Computed values

| Compound | Case | Functional | Remark | ε(0/-1) − E_VBM, a-In3GaZn2O8 [eV] | Conduction band minimum of amorphous In3GaZn2O8 minus the (0/-1) charge transition level [eV] | ε(0/-1) − E_VBM, a-Al2O3 [eV] | Conduction band minimum of amorphous Al2O3 minus the (0/-1) charge transition level [eV] |
|---|---|---|---|---|---|---|---|
| interstitial O near the interface of amorphous Al2O3 on amorphous In3GaZn2O8 | 1.3 Å into the amorphous Al2O3 from interface 1, bonded to 2 O at charge +2, bonded to 3 Al at charge -2 | HSE06 | one site in one model; a metastable level; includes a wider rearrangement of the stack; the defect moves or rebonds away from this site; not converged with the cell's size; its depth differs with its charge; this method missed its lab check | 2.14 | 0.12 | 2.03 | 3.40 |